Simulation summary

## a-SiO2 with 4.1 surface OH sites per nm², band of the symmetric C-H stretch of CH3 bonded to N (2 modes per cell) at the reacting site after the step O-H* + O-Hf(NEtMe)3* → (O)2Hf(NEtMe)2* + HNEtMe (earlier: Hf(NEtMe)4 binds at O-H and loses NEtMe as HNEtMe), A_cell = 1.5 nm²
rev-vdW-DF2 results
remark: not checked against measurements; one small patch, and a learned potential made the glass; the product may have lower forms
infrared intensity (per cell, field normal to the surface): 2.6 km/mol

## Si(111):H with one H on every atop site, band of the symmetric Mo-O stretch of O bonded to Mo (one mode per cell) at the reacting site after the step Si-H* + MoO2Cl2 → Si-MoO2Cl* + HCl, A_cell = 1.2 nm²
r2SCAN+rVV10 results
remark: not checked against measurements; this method's intensities are noisy on Si and Ge, and weak ones by twofold or more; the product may have lower forms
infrared intensity (per cell, field normal to the surface): 17 km/mol